Compound & Space group & Case & Theory & Largest long-lived local moment along one axis in paramagnetic DMFT [μB] & Maximum DMFT instantaneous local moment √⟨m_z²⟩ [μB] \\
\hline
MgNiSe2 & P-3m1 & double counting: fixed, kelvin: 600 & PBEsol+DMFT at 600 K with a fixed double counting, paramagnetic & 1.0 & 1.26 \\